Calculated properties

Within r2SCAN+rVV10//rev-vdW-DF2, a (101)-oriented orthorhombic NiSi surface (Pnma) (outer planes as cut: Si/Si/Si/Si at depths of 0.0/0.6/1.4/2.0 Å, axes: 5.2 × 3.4 × 5.6 Å) (remark: not checked against measurements) is found to have a WF of 4.90 eV. In experiments on NiSi (Pnma), the work function is 4.7 eV.
Within LDA on rescaled PBEsol geometries, a (223)-oriented CoSi2 surface (structure: fluorite (C1), reconstruction: none, vicinal to: (111), terrace termination: full Si-Co-Si layer, edge termination: third lowest in PBEsol energy at mid-range μ, least coordinated atom: Co (CN 4), Si deficiency relative to bulk and terraces: 1 per period) (remark: not checked against measurements) is found to have a WF of 4.93 eV.